{"formula": "La2Ni4GeAs3", "sg": "P-4m2", "xc": "r²SCAN", "Fermi-level density of states [per eV per atom]": 0.53}
{"formula": "orthorhombic CaFe5P3", "sg": "No. 63", "xc": "r²SCAN", "Fermi-level density of states [per eV per atom]": 0.40}
{"formula": "orthorhombic Y4MnSn8", "sg": "No. 25", "xc": "r²SCAN", "Fermi-level density of states [per eV per atom]": 0.36}
{"formula": "orthorhombic IrGa3", "sg": "No. 63", "xc": "r²SCAN", "Fermi-level density of states [per eV per atom]": 0.30}
{"formula": "tetragonal PrAgSb2", "sg": "No. 129", "xc": "r²SCAN+rVV10", "Fermi-level density of states [per eV per atom]": 0.20}
{"formula": "tetragonal SrAg4In4", "sg": "No. 87", "xc": "r²SCAN", "Fermi-level density of states [per eV per atom]": 0.31}
{"formula": "tetragonal Hf3Pd", "sg": "No. 123", "xc": "r²SCAN", "Fermi-level density of states [per eV per atom]": 0.87}
{"formula": "tetragonal Sr2NiCu3Ge4", "sg": "No. 115", "xc": "r²SCAN", "Fermi-level density of states [per eV per atom]": 0.44}